Computed values

PdMgY2 in P4/mmm, tetragonal / r2SCAN / Fermi-level density of states 0.58 per eV per atom
Al2Au3Y in Cmmm, orthorhombic / r2SCAN / Fermi-level density of states 0.35 per eV per atom
Ca3Pt2Zn2P4 in P-3m1 / r2SCAN / Fermi-level density of states 0.23 per eV per atom
Np2PaS6 in Immm, orthorhombic / r2SCAN / Fermi-level density of states 0.47 per eV per atom
In2Pd6Sr3 in Im-3m, cubic / r2SCAN / Fermi-level density of states 0.42 per eV per atom
InCu2Bi2O4S2 in I4/mmm, tetragonal / r²SCAN+rVV10 / Fermi-level density of states 0.23 per eV per atom
Rh2Zr3Hf2 in C2/m, monoclinic / r2SCAN / Fermi-level density of states 1.18 per eV per atom
Ga2InAu4 in R-3m, rhombohedral / r2SCAN / Fermi-level density of states 0.33 per eV per atom